Ac2MnPtO6 (Fm-3m) was studied in r2SCAN+U, where its magnetic moment equals 0.00 μ_B/atom.
CrTi2O5 (Cmmm) was studied in r2SCAN+U, where its magnetic moment equals 0.00 μ_B/atom.
Within PBE, Hf2BN (Cmcm) is found to have a magnetic moment of 0.00 μ_B/atom.
RbRuBrF5 (P21/m) was studied in r2SCAN, where its magnetic moment equals 0.00 μ_B/atom.
CrMoN3 (P4/nmm) was studied in r2SCAN, where its magnetic moment equals 0.00 μ_B/atom.
TlInS2 (R-3m) was studied in r2SCAN, where its magnetic moment equals 0.00 μ_B/atom.
Within r2SCAN+D4, BOF (Pca21) is found to have a magnetic moment of 0.00 μ_B/atom.
Within r2SCAN, Hg2CdF4 (P4/nmm) is found to have a magnetic moment of 0.00 μ_B/atom.
Pb2Sn3Te5 (R-3m) was studied in r2SCAN, where its magnetic moment equals 0.00 μ_B/atom.
Yb4Ge2O (I4/mmm) was studied in r2SCAN (remark: the magnetic order is undecided), where its magnetic moment equals 0.04 μ_B/atom.
TlNbB2O6 (Pmn21) was studied in r2SCAN+rVV10, where its magnetic moment equals 0.00 μ_B/atom.
Within r2SCAN+rVV10, Cs3Rb4Na2As3 (P-3m1) is found to have a magnetic moment of 0.00 μ_B/atom.
Within r2SCAN+rVV10, Hg3SeS3 (P-1) is found to have a magnetic moment of 0.00 μ_B/atom.
Within r2SCAN, CsBiAlF7 (P3) is found to have a magnetic moment of 0.00 μ_B/atom.
Within PBE, KInS2 (I-42d) is found to have a magnetic moment of 0.00 μ_B/atom.
Within r2SCAN+rVV10, IF3 (Pnma) is found to have a magnetic moment of 0.00 μ_B/atom.
Within PBE, Ba3Hg2As4 (C2/m) is found to have a magnetic moment of 0.00 μ_B/atom.
Within r2SCAN+rVV10, gamma′-Fe3PdN is found to have a magnetic moment of 1.75 μ_B/atom.
GdRe4Si2 (P42/mnm) was studied in r2SCAN (remark: the magnetic order is undecided), where its magnetic moment equals 0.00 μ_B/atom.
Within r2SCAN, LuPdAl (Pnma) is found to have a magnetic moment of 0.00 μ_B/atom.
NiO(OH) (R-3m) was studied in r2SCAN, where its magnetic moment equals 0.25 μ_B/atom.
Within PBE, reidite (ZrSiO4) (I41/a) is found to have a magnetic moment of 0.00 μ_B/atom.
Within r2SCAN+U, Fe3O2F4 (Amm2) is found to have a magnetic moment of 0.11 μ_B/atom.
Within PBE, HgS (P3221) is found to have a magnetic moment of 0.00 μ_B/atom.